Calculations on the gas-phase reaction Zr(OMe)4(SMe2) → Zr(OMe)4 + Me2S with PBE0-D3(BJ) yield an initial-state Zr-S bond length for the ligand that is lost of 2.930 Å, a summed Wiberg-Mayer bond order to the departing ligand of 0.24, a relaxed bond force constant k_relaxed for the bond that dissociates of 29 N/m, a sum of Bader atomic charges over the leaving ligand in the reactant of 0.06 e and an electronic bond dissociation energy without fragment relaxation of 69 kJ mol⁻¹.